According to optB88-vdW, Zn₄SnSe₅ (I4̄m2, no. 119) (remark: doubtful: it includes the strain energy of another functional's geometry) has an E_form of -0.57 eV atom⁻¹.